First-principles data

According to r2SCAN+rVV10, TiN(111), with a full layer of O in the places of the next N, after adsorbing 3.2 Cl per nm² (0.93 nm² cell) (remark: a rebuilt layer, which a real surface needn't reach; from a provisional projection) has a mean Cl-Ti ICOHP for added chlorine bonded to 1 Ti of -5.12 eV and a mean Cl-Ti bond order (ICOBI) for added Cl bonded to 1 Ti of 1.05.